First-principles data

We ran vdW-DF3-opt1 on Nb5Te2 in No. 139 and found that its average volume per atom is 20.8 Å^3/atom.
We ran DFT-PBEsol on willemite-II trisilicon tetranitride in No. 220 (+0.5% (001) biaxial strain) and found that its strain energy is 0.495 meV/atom and its average in-plane stress (tensile positive) is 1.781 GPa.
When LaPbBi2 in P4/mmm is calculated with r2SCAN+rVV10, the ΔEf is -0.62 eV per atom.
We ran DFT-r2SCAN on tetragonal indium(II) telluride (-1.6% (100) biaxial strain) and found that its strain energy is 2.688 meV/atom and its average in-plane stress (tensile positive) is -0.840 GPa.
We ran DFT-PBEsol on Y2CoPt in P4/mmm (on the lattice of Y2CoNi) and found that its B0 is 131 GPa.
When elemental sulfur (S) in No. 15 (under an applied pressure of 4 GPa) is calculated with rev-vdW-DF2 (remark: doubtful), the hole effective mass (harmonic mean over directions) is 1.158 m0.
We ran DFT-r2SCAN on TaCu in P4/mmm and found that its reflectivity R(λ = 589 nm) is 51.41 %, its refractive index at 589 nm is 2.351, its k at 589 nm is 2.850, its refractive index at 193 nm is 1.788 and its k at 193 nm is 1.996.
We ran AM05 on MgZr3As in No. 221 and found that its DOS within ~0.2 eV of EF is 0.735 states/eV per atom.
We ran PET-OMat-S (machine-learned potential) on MgLi2SiS4 in I-42m and found that its ΔEf is -1.17 eV per atom.
When yttrium heptatantalate (YTa7O19) in No. 188 (+1% (0001) biaxial strain) is calculated with SCAN+rVV10, the calculated band gap is 3.68 eV.
When Hf3NbC2N2 in No. 160 is calculated with DFT-r2SCAN (remark: doubtful), the ΔEf is -1.40 eV per atom.
We ran DFT-r2SCAN on caesium hexachloroniobate(V) (CsNbCl6) in No. 166 and found that its electron band mass is 1.19 m0.